Simulation summary

Q: What does r2SCAN give for V3IrN (Cmcm)?
A: The nearest neighbours (V–N) is 1.96 Å and the nearest neighbours (V–Ir) is 2.58 Å.

Task: estimate the r²SCAN+U result for Ta3V(PO4)6 (P1).
Answer: nearest neighbours (P–O) 1.49 Å, nearest neighbours (Ta–O) 1.94 Å and nearest neighbours (V–O) 1.99 Å